First-principles data

Rh2Au3Zn4 (space group P-3m1)
functional: PBEsol+DMFT
maximum long-time d-shell magnetic moment in the paramagnetic phase: 0.033 μB
maximum instantaneous local moment of a d shell: 1.027 μB
quasiparticle mass enhancement: 1.066